DFT results

According to r²SCAN, C at the Σ3 (112)[1-10] symmetric tilt grain boundary in fcc Cu (interstitial, 3.19 solute atoms per nm²) has a minimum C-Cu distance of 2.02 Å, a Bader charge of the C solute of -1.03 e and a normal expansion relative to the clean grain boundary of 0.19 Å.